amorphous In-Ga-Zn oxide (In:Ga:Zn = 3:1:1), O atom (bonded to 1 In, 1 Ga and 2 Zn; 2.71 Å from the defect) at interstitial H (charge +1; as a hydroxyl; nearest metals Zn at 2.2 Å, In at 2.4 Å, In at 2.6 Å, Ga at 2.6 Å and In at 2.9 Å) / LAK on r2SCAN geometries (remark: such values missed their lab check; a learned potential made the glass) / ¹⁷O NMR quadrupolar coupling parameter C_Q: 2.02 MHz
baddeleyite-type hafnium dioxide, complex of Ba at the Hf position and F at the O position, 3-fold Hf-coordinated O site, mean distance 2.08 Å, total magnetic moment 1 μB for q = +2 and 0 μB for q = +1 / DD-r2SCAN (remark: the host itself traps this carrier about as well) / charge-state transition level (2+/+) referenced to the VBM: 0.99 eV / charge-state transition level (2+/+) under the CBM: 5.59 eV
rhombohedral (R3m) InGaZnO4 in which 6.25% of the Zn is replaced by Ta ([Ta] = 7.7×10²⁰ cm⁻³), Ga and Zn on separate crystal planes, periodically arranged neutral dopants, cell fixed to the undoped r2SCAN one, site point group m, spin-orbit interaction omitted / LAK on r2SCAN geometries (remark: not checked against measurements) / avg. energy of the Ta d level in the CB (vs. VBM): 4.24 eV / onset of the Ta d band within the conduction band, measured from the valence band top: 4.16 eV / top of the Ta-derived d level resonant in the conduction band, referenced to E_v: 4.36 eV / fractional occupation of the Ta d level in the conduction band: 0.0 % / dopant (Ta) contribution to the Ta d level within the conduction band (CB): 57 %
reaction Rh(acac)(cod)* → Rh(acac)* + cod* on Rh(111) precovered with 15.9 Zn per nm², 1.57 nm² cell, acac: acetylacetonate, cod: 1,5-cyclooctadiene / RPBE//rev-vdW-DF2 (remark: only an estimate, as no saddle converged; the reactant is unbound in this method, so this means little) / E_a from the adsorbed reactant: 2.17 eV